Relaxed structures from a DFT study of Rh(CH2CHCHCH2)Cp adsorbed on Rh(211) precovered with 7.9 O per nm²

They can include metastable forms and reference structures, such as a clean host or a free molecule. Learned potentials proposed many of the starting structures, and made any amorphous part.

A slab (C9H11O14Rh121), relaxed in rev-vdW-DF2 with the first 60 atoms held:
155
Lattice="13.4753 0 0 -2.6951 13.2031 0 0 0 27.5" pbc="T T F"
Rh 6.738 0 6
Rh -0.27 1.32 6
Rh 6.199 2.641 6
Rh -0.808 3.961 6
Rh 5.66 5.281 6
Rh -1.347 6.601 6
Rh 5.121 7.922 6
Rh -1.887 9.242 6
Rh 4.582 10.562 6
Rh -2.426 11.883 6
Rh 2.156 0.44 6.778
Rh 8.624 1.76 6.778
Rh 1.617 3.081 6.778
Rh 8.085 4.401 6.778
Rh 1.078 5.721 6.778
Rh 7.546 7.042 6.778
Rh 0.539 8.362 6.778
Rh 7.007 9.682 6.778
Rh 0 11.002 6.778
Rh 6.468 12.323 6.778
Rh 11.05 0.88 7.556
Rh 4.043 2.2 7.556
Rh 10.511 3.521 7.556
Rh 3.504 4.841 7.556
Rh 9.972 6.161 7.556
Rh 2.965 7.482 7.556
Rh 9.433 8.802 7.556
Rh 2.426 10.122 7.556
Rh 8.894 11.443 7.556
Rh 1.887 12.763 7.556
Rh 0 0 8.334
Rh 6.468 1.32 8.334
Rh -0.539 2.641 8.334
Rh 5.929 3.961 8.334
Rh -1.078 5.281 8.334
Rh 5.39 6.601 8.334
Rh -1.617 7.922 8.334
Rh 4.851 9.242 8.334
Rh -2.156 10.562 8.334
Rh 4.312 11.883 8.334
Rh 8.894 0.44 9.112
Rh 1.887 1.76 9.112
Rh 8.355 3.081 9.112
Rh 1.347 4.401 9.112
Rh 7.816 5.721 9.112
Rh 0.808 7.042 9.112
Rh 7.277 8.362 9.112
Rh 0.27 9.682 9.112
Rh 6.738 11.002 9.112
Rh -0.269 12.323 9.112
Rh 4.312 0.88 9.89
Rh 10.78 2.2 9.89
Rh 3.773 3.521 9.89
Rh 10.241 4.841 9.89
Rh 3.234 6.161 9.89
Rh 9.702 7.482 9.89
Rh 2.695 8.802 9.89
Rh 9.163 10.122 9.89
Rh 2.156 11.443 9.89
Rh 8.624 12.763 9.89
Rh 12.103 6.623 10.644
Rh 5.113 7.895 10.648
Rh 4.584 10.525 10.642
Rh 11.027 11.896 10.624
Rh 4.05 13.184 10.608
Rh 13.183 1.334 10.68
Rh 6.189 2.614 10.664
Rh 12.643 3.985 10.681
Rh 5.644 5.251 10.68
Rh 11.575 9.267 10.655
Rh 2.131 0.473 11.422
Rh 8.592 1.739 11.414
Rh 1.601 3.099 11.415
Rh 8.05 4.385 11.435
Rh 7.544 7.035 11.373
Rh 0.536 8.382 11.367
Rh 6.986 9.651 11.438
Rh -0.002 11.022 11.417
Rh 6.47 12.307 11.379
Rh 1.029 5.731 11.451
Rh 2.427 10.154 12.148
Rh 11.05 0.874 12.195
Rh 4.015 2.19 12.209
Rh 10.502 3.508 12.164
Rh 3.477 4.865 12.177
Rh 9.941 6.173 12.203
Rh 2.949 7.5 12.175
Rh 9.438 8.81 12.21
Rh 8.871 11.447 12.214
Rh 1.866 12.763 12.175
Rh 4.373 11.789 12.923
Rh 13.42 0.05 13.033
Rh 6.495 1.186 13
Rh 12.847 2.67 13.04
Rh 5.428 6.504 13.03
Rh -1.612 8.054 12.965
Rh 11.295 10.65 13.011
Rh 5.938 3.849 13.084
Rh 12.311 5.408 13.093
Rh 4.871 9.177 13.065
Rh 8.877 0.337 13.656
Rh 8.36 2.996 13.726
Rh 7.85 5.641 13.75
Rh 0.816 7.151 13.734
Rh 6.764 10.948 13.729
Rh 1.23 4.548 13.829
Rh 7.339 8.291 13.766
Rh 0.255 9.845 13.784
Rh -0.29 12.475 13.81
Rh 1.854 1.876 13.856
Rh 9.156 10.009 14.494
O -2.103 12.042 14.488
Rh 10.705 2.094 14.598
Rh 10.175 4.657 14.619
Rh 9.836 7.395 14.553
O -0.544 8.236 14.646
Rh 2.661 9.078 14.575
Rh 2.42 11.729 14.6
Rh 8.521 12.643 14.61
O 0.378 2.949 14.683
Rh 3.738 3.983 14.701
Rh 3.321 6.568 14.656
O 6.552 6.735 14.712
O 6.128 0.307 14.786
Rh 4.536 1.459 14.896
O 11.46 6.019 14.862
O 4.356 8.231 14.86
O 5.542 3.262 14.959
O 0.951 12.929 15.276
O 2.321 5.096 15.415
O 1.389 10.243 15.387
O 2.905 2.294 15.522
O 9.247 3.2 15.509
O 11.289 0.81 15.882
H 4.486 11.076 15.858
H 11.264 10.318 15.956
C 10.332 9.828 16.264
Rh 7.423 10.832 16.267
C 10.46 8.382 16.427
H 11.487 8.006 16.499
C 9.406 7.478 16.681
C 5.228 10.992 16.652
H 8.38 7.837 16.803
H 5.392 8.768 16.931
H 5.777 13.137 17.044
H 9.631 6.503 17.119
C 9.448 10.636 17.1
C 5.702 9.767 17.229
H 9.791 11.671 17.207
C 5.904 12.083 17.282
H 9.214 10.169 18.063
C 6.666 10.105 18.223
C 6.801 11.537 18.254
H 7.211 9.397 18.841
H 7.469 12.109 18.891

A slab (C9H11O14Rh121), relaxed in rev-vdW-DF2 with the first 60 atoms held:
155
Lattice="13.4753 0 0 -2.6951 13.2031 0 0 0 27.5" pbc="T T F"
Rh 6.738 0 6
Rh -0.27 1.32 6
Rh 6.199 2.641 6
Rh -0.808 3.961 6
Rh 5.66 5.281 6
Rh -1.347 6.601 6
Rh 5.121 7.922 6
Rh -1.887 9.242 6
Rh 4.582 10.562 6
Rh -2.426 11.883 6
Rh 2.156 0.44 6.778
Rh 8.624 1.76 6.778
Rh 1.617 3.081 6.778
Rh 8.085 4.401 6.778
Rh 1.078 5.721 6.778
Rh 7.546 7.042 6.778
Rh 0.539 8.362 6.778
Rh 7.007 9.682 6.778
Rh 0 11.002 6.778
Rh 6.468 12.323 6.778
Rh 11.05 0.88 7.556
Rh 4.043 2.2 7.556
Rh 10.511 3.521 7.556
Rh 3.504 4.841 7.556
Rh 9.972 6.161 7.556
Rh 2.965 7.482 7.556
Rh 9.433 8.802 7.556
Rh 2.426 10.122 7.556
Rh 8.894 11.443 7.556
Rh 1.887 12.763 7.556
Rh 0 0 8.334
Rh 6.468 1.32 8.334
Rh -0.539 2.641 8.334
Rh 5.929 3.961 8.334
Rh -1.078 5.281 8.334
Rh 5.39 6.601 8.334
Rh -1.617 7.922 8.334
Rh 4.851 9.242 8.334
Rh -2.156 10.562 8.334
Rh 4.312 11.883 8.334
Rh 8.894 0.44 9.112
Rh 1.887 1.76 9.112
Rh 8.355 3.081 9.112
Rh 1.347 4.401 9.112
Rh 7.816 5.721 9.112
Rh 0.808 7.042 9.112
Rh 7.277 8.362 9.112
Rh 0.27 9.682 9.112
Rh 6.738 11.002 9.112
Rh -0.269 12.323 9.112
Rh 4.312 0.88 9.89
Rh 10.78 2.2 9.89
Rh 3.773 3.521 9.89
Rh 10.241 4.841 9.89
Rh 3.234 6.161 9.89
Rh 9.702 7.482 9.89
Rh 2.695 8.802 9.89
Rh 9.163 10.122 9.89
Rh 2.156 11.443 9.89
Rh 8.624 12.763 9.89
Rh 6.185 2.637 10.635
Rh -0.806 3.973 10.613
Rh -1.347 6.626 10.633
Rh 5.114 7.913 10.639
Rh 4.569 10.559 10.645
Rh 6.732 0 10.664
Rh 13.198 1.35 10.665
Rh 5.638 5.264 10.689
Rh 11.566 9.267 10.679
Rh 11.035 11.898 10.657
Rh 2.153 0.458 11.381
Rh 8.621 1.742 11.442
Rh 1.605 3.101 11.438
Rh 8.082 4.394 11.394
Rh 1.076 5.717 11.426
Rh 7.528 7.015 11.429
Rh 0.531 8.367 11.409
Rh 6.987 9.653 11.408
Rh 6.463 12.309 11.386
Rh -0.036 10.99 11.46
Rh 11.053 0.85 12.162
Rh 4.032 2.197 12.214
Rh 10.489 3.51 12.198
Rh 3.521 4.827 12.223
Rh 9.974 6.155 12.158
Rh 2.956 7.487 12.174
Rh 9.396 8.769 12.206
Rh 2.418 10.121 12.191
Rh 8.867 11.415 12.206
Rh 1.879 12.766 12.176
Rh 12.381 5.321 12.892
Rh -0.008 0.096 12.99
Rh 6.472 1.29 12.99
Rh -0.559 2.754 13.019
Rh 5.364 6.567 13.016
Rh 11.798 7.969 13.017
Rh 4.813 9.198 12.962
Rh 4.267 11.847 13.042
Rh 5.877 3.949 13.114
Rh 11.226 10.639 13.138
Rh 6.713 10.916 13.704
Rh -0.296 12.366 13.719
Rh 8.922 0.355 13.83
Rh 1.9 1.796 13.786
Rh 8.423 3.012 13.816
Rh 1.359 4.49 13.822
Rh 7.788 5.709 13.789
Rh 0.725 7.058 13.797
Rh 7.216 8.295 13.76
Rh 0.242 9.752 13.841
O 6.596 2.622 14.45
Rh 4.363 0.895 14.523
Rh 9.698 7.402 14.477
Rh 10.855 2.03 14.554
Rh 3.287 6.284 14.626
Rh 2.726 8.89 14.594
Rh 2.13 11.532 14.571
Rh 8.838 12.543 14.611
O 1.057 0.242 14.691
Rh 10.623 4.671 14.729
O -0.669 8.195 14.691
Rh 9.012 9.861 14.695
O 5.35 11.948 14.69
O 12.183 3.422 14.831
Rh 3.758 3.572 14.751
O 10.354 11.279 14.881
O 8.658 4.516 15.112
O 1.856 3.13 15.218
O 1.388 5.894 15.248
Rh 5.691 5.476 15.347
O 10.165 0.463 15.449
O 1.386 9.987 15.515
O 10.564 6.342 15.712
O 3.583 7.758 15.818
C 6.604 8.38 15.816
H 5.56 8.715 15.757
O 2.371 12.956 15.822
C 7.483 9.476 16.266
C 6.701 7.025 16.419
H 6.969 10.434 16.411
H 7.733 6.671 16.569
C 4.379 2.734 16.784
C 8.804 9.369 16.769
H 3.845 1.792 16.921
H 6.517 2.086 16.95
C 3.774 4.037 16.91
C 5.789 2.894 16.994
H 9.242 8.393 16.994
H 2.725 4.215 17.144
C 4.833 4.989 17.247
C 6.07 4.242 17.291
H 9.223 10.204 17.336
H 6.173 7.038 17.387
H 7.034 4.608 17.638
H 4.614 5.903 17.797

A slab (C9H11O14Rh121), relaxed in rev-vdW-DF2 with the first 60 atoms held:
155
Lattice="13.4753 0 0 -2.6951 13.2031 0 0 0 27.5" pbc="T T F"
Rh 6.738 0 6
Rh -0.27 1.32 6
Rh 6.199 2.641 6
Rh -0.808 3.961 6
Rh 5.66 5.281 6
Rh -1.347 6.601 6
Rh 5.121 7.922 6
Rh -1.887 9.242 6
Rh 4.582 10.562 6
Rh -2.426 11.883 6
Rh 2.156 0.44 6.778
Rh 8.624 1.76 6.778
Rh 1.617 3.081 6.778
Rh 8.085 4.401 6.778
Rh 1.078 5.721 6.778
Rh 7.546 7.042 6.778
Rh 0.539 8.362 6.778
Rh 7.007 9.682 6.778
Rh 0 11.002 6.778
Rh 6.468 12.323 6.778
Rh 11.05 0.88 7.556
Rh 4.043 2.2 7.556
Rh 10.511 3.521 7.556
Rh 3.504 4.841 7.556
Rh 9.972 6.161 7.556
Rh 2.965 7.482 7.556
Rh 9.433 8.802 7.556
Rh 2.426 10.122 7.556
Rh 8.894 11.443 7.556
Rh 1.887 12.763 7.556
Rh 0 0 8.334
Rh 6.468 1.32 8.334
Rh -0.539 2.641 8.334
Rh 5.929 3.961 8.334
Rh -1.078 5.281 8.334
Rh 5.39 6.601 8.334
Rh -1.617 7.922 8.334
Rh 4.851 9.242 8.334
Rh -2.156 10.562 8.334
Rh 4.312 11.883 8.334
Rh 8.894 0.44 9.112
Rh 1.887 1.76 9.112
Rh 8.355 3.081 9.112
Rh 1.347 4.401 9.112
Rh 7.816 5.721 9.112
Rh 0.808 7.042 9.112
Rh 7.277 8.362 9.112
Rh 0.27 9.682 9.112
Rh 6.738 11.002 9.112
Rh -0.269 12.323 9.112
Rh 4.312 0.88 9.89
Rh 10.78 2.2 9.89
Rh 3.773 3.521 9.89
Rh 10.241 4.841 9.89
Rh 3.234 6.161 9.89
Rh 9.702 7.482 9.89
Rh 2.695 8.802 9.89
Rh 9.163 10.122 9.89
Rh 2.156 11.443 9.89
Rh 8.624 12.763 9.89
Rh 13.204 1.32 10.615
Rh 12.655 3.969 10.607
Rh 5.117 7.915 10.642
Rh 4.572 10.563 10.644
Rh 11.046 11.877 10.641
Rh 6.742 0.005 10.656
Rh 6.188 2.635 10.663
Rh 5.638 5.271 10.659
Rh 12.127 6.596 10.678
Rh 11.57 9.253 10.683
Rh 2.157 0.44 11.391
Rh 8.631 1.759 11.418
Rh 1.625 3.101 11.406
Rh 8.07 4.396 11.401
Rh 1.053 5.711 11.441
Rh 7.52 7.023 11.431
Rh 0.528 8.356 11.415
Rh 6.988 9.665 11.404
Rh 6.47 12.321 11.396
Rh -0.041 10.991 11.492
Rh 11.055 0.878 12.214
Rh 4.046 2.201 12.204
Rh 10.492 3.515 12.194
Rh 3.517 4.829 12.218
Rh 9.951 6.165 12.155
Rh 2.957 7.484 12.179
Rh 9.403 8.784 12.201
Rh 2.416 10.118 12.178
Rh 8.874 11.427 12.202
Rh 1.899 12.769 12.171
Rh -0.523 2.642 12.84
Rh 0.002 0.042 12.933
Rh 6.448 1.313 13.036
Rh 5.887 3.961 13.036
Rh 5.34 6.578 13.02
Rh 11.793 7.923 13.026
Rh 4.82 9.212 12.96
Rh 12.376 5.189 13.07
Rh 11.233 10.613 13.147
Rh 4.27 11.84 13.073
Rh 1.86 1.809 13.733
Rh 6.732 10.95 13.686
Rh 8.36 3.061 13.779
Rh 1.377 4.447 13.823
Rh 7.741 5.701 13.758
Rh 0.733 7.017 13.807
Rh 7.223 8.305 13.751
Rh -0.283 12.333 13.843
Rh 8.908 0.398 13.937
Rh 0.229 9.684 13.859
Rh 4.349 0.922 14.459
Rh 9.646 7.469 14.487
Rh 2.164 11.471 14.52
O 0.99 0.274 14.633
Rh 11.166 2.3 14.631
Rh 3.292 6.238 14.636
Rh 2.757 8.852 14.584
Rh 8.895 12.631 14.606
O 7.47 1.548 14.703
Rh 3.802 3.525 14.718
Rh 10.178 4.823 14.664
O -0.674 8.135 14.699
Rh 8.992 9.907 14.69
O 5.387 11.922 14.722
O 11.994 4.097 14.79
O 10.355 11.293 14.883
O 1.873 3.095 15.208
O 8.325 4.48 15.228
Rh 5.678 5.41 15.326
O 1.394 5.845 15.253
O 10.338 0.704 15.351
O 1.415 9.926 15.494
O 0.925 12.683 15.504
H 5.52 8.693 15.712
O 10.363 6.417 15.814
O 3.568 7.712 15.831
C 6.562 8.357 15.793
C 7.427 9.464 16.24
C 6.641 7.006 16.405
H 6.896 10.414 16.365
H 7.667 6.66 16.602
C 4.522 2.626 16.689
H 4.061 1.645 16.828
H 6.713 2.15 16.78
C 8.743 9.388 16.761
C 5.921 2.886 16.891
C 3.825 3.878 16.882
H 9.199 8.423 16.998
H 2.771 3.969 17.141
C 4.816 4.89 17.24
C 6.1 4.231 17.266
H 6.062 7.016 17.343
H 9.129 10.236 17.334
H 7.036 4.649 17.63
H 4.541 5.789 17.789

A slab (C9H11O14Rh121), relaxed in rev-vdW-DF2 with the first 60 atoms held:
155
Lattice="13.4753 0 0 -2.6951 13.2031 0 0 0 27.5" pbc="T T F"
Rh 6.738 0 6
Rh -0.27 1.32 6
Rh 6.199 2.641 6
Rh -0.808 3.961 6
Rh 5.66 5.281 6
Rh -1.347 6.601 6
Rh 5.121 7.922 6
Rh -1.887 9.242 6
Rh 4.582 10.562 6
Rh -2.426 11.883 6
Rh 2.156 0.44 6.778
Rh 8.624 1.76 6.778
Rh 1.617 3.081 6.778
Rh 8.085 4.401 6.778
Rh 1.078 5.721 6.778
Rh 7.546 7.042 6.778
Rh 0.539 8.362 6.778
Rh 7.007 9.682 6.778
Rh 0 11.002 6.778
Rh 6.468 12.323 6.778
Rh 11.05 0.88 7.556
Rh 4.043 2.2 7.556
Rh 10.511 3.521 7.556
Rh 3.504 4.841 7.556
Rh 9.972 6.161 7.556
Rh 2.965 7.482 7.556
Rh 9.433 8.802 7.556
Rh 2.426 10.122 7.556
Rh 8.894 11.443 7.556
Rh 1.887 12.763 7.556
Rh 0 0 8.334
Rh 6.468 1.32 8.334
Rh -0.539 2.641 8.334
Rh 5.929 3.961 8.334
Rh -1.078 5.281 8.334
Rh 5.39 6.601 8.334
Rh -1.617 7.922 8.334
Rh 4.851 9.242 8.334
Rh -2.156 10.562 8.334
Rh 4.312 11.883 8.334
Rh 8.894 0.44 9.112
Rh 1.887 1.76 9.112
Rh 8.355 3.081 9.112
Rh 1.347 4.401 9.112
Rh 7.816 5.721 9.112
Rh 0.808 7.042 9.112
Rh 7.277 8.362 9.112
Rh 0.27 9.682 9.112
Rh 6.738 11.002 9.112
Rh -0.269 12.323 9.112
Rh 4.312 0.88 9.89
Rh 10.78 2.2 9.89
Rh 3.773 3.521 9.89
Rh 10.241 4.841 9.89
Rh 3.234 6.161 9.89
Rh 9.702 7.482 9.89
Rh 2.695 8.802 9.89
Rh 9.163 10.122 9.89
Rh 2.156 11.443 9.89
Rh 8.624 12.763 9.89
Rh 6.192 2.633 10.645
Rh 12.656 3.968 10.619
Rh 5.648 5.257 10.639
Rh 12.109 6.624 10.635
Rh 5.114 7.914 10.612
Rh 11.033 11.9 10.647
Rh 4.042 13.193 10.644
Rh 13.19 1.353 10.663
Rh 11.559 9.266 10.678
Rh 4.561 10.54 10.682
Rh 2.157 0.454 11.382
Rh 8.619 1.74 11.447
Rh 8.088 4.383 11.362
Rh 1.067 5.732 11.402
Rh 7.529 7.022 11.404
Rh 0.518 8.377 11.38
Rh 6.968 9.66 11.427
Rh 6.455 12.309 11.386
Rh 1.595 3.081 11.465
Rh -0.042 10.998 11.453
Rh 11.046 0.863 12.16
Rh 4.068 2.196 12.19
Rh 10.488 3.523 12.206
Rh 3.519 4.832 12.155
Rh 9.968 6.139 12.201
Rh 2.935 7.484 12.181
Rh 9.431 8.771 12.166
Rh 2.389 10.142 12.179
Rh 8.858 11.428 12.192
Rh 1.899 12.775 12.213
Rh -1.051 5.338 12.896
Rh 5.393 6.54 12.906
Rh 13.44 0.108 12.982
Rh 6.483 1.306 12.959
Rh 4.847 9.128 13.047
Rh 4.271 11.819 13.035
Rh -0.529 2.764 13.072
Rh 5.915 3.913 13.118
Rh 11.768 7.932 13.062
Rh 11.241 10.64 13.081
Rh 1.345 4.53 13.741
Rh 7.79 5.65 13.675
Rh 0.768 7.101 13.729
Rh 7.271 8.271 13.709
Rh 6.731 10.909 13.74
Rh -0.3 12.359 13.733
Rh 8.865 0.39 13.83
Rh 8.384 3.03 13.768
Rh 0.155 9.758 13.848
Rh 1.889 1.852 13.861
Rh 3.784 3.643 14.541
O 1.047 0.257 14.64
Rh 4.406 0.982 14.615
Rh 10.786 2.046 14.553
Rh 3.352 6.353 14.568
Rh 9.627 7.258 14.621
Rh 2.651 8.923 14.593
Rh 9.085 9.888 14.636
Rh 8.791 12.552 14.623
Rh 10.784 4.736 14.704
O -0.628 8.088 14.697
Rh 2.098 11.543 14.662
O 5.366 11.938 14.669
O 7.081 4.139 14.754
O 4.361 8.05 14.802
O 12.172 3.324 14.915
O 10.336 11.307 14.859
O 10.12 0.464 15.441
O 2.426 4.87 15.394
O 3.09 2.067 15.503
O 8.188 8.397 15.483
O 1.318 9.972 15.497
O 2.894 13.021 15.499
O 10.355 6.074 15.901
H 6.077 6.367 16.03
H 6.667 2.14 16.442
H 8.59 2.965 16.523
C 6.102 6.188 17.103
H 5.108 2.081 17.42
C 6.174 2.31 17.404
C 8.752 3.397 17.52
H 4.102 5.247 17.521
H 9.655 4.003 17.614
H 8.152 6.896 17.67
C 5.066 5.591 17.891
Rh 6.845 4.287 18.002
C 7.204 6.461 17.974
C 6.889 2.244 18.626
C 8.212 2.794 18.685
C 5.496 5.573 19.259
C 6.817 6.11 19.31
H 6.399 1.941 19.554
H 8.701 2.895 19.657
H 4.92 5.201 20.102
H 7.429 6.221 20.201
